Within DFT-r2SCAN, Yb4Os7Ge6 (Im-3m) is found to have an average QTAIM charge of Yb of 1.49 e, an average QTAIM charge of Os of -0.69 e and an average QTAIM charge of Ge of -0.19 e.

Within r2SCAN+rVV10, RbLiZrTe3 (P21/m) is found to have an energy separation between the two highest valence bands of 0.00 eV.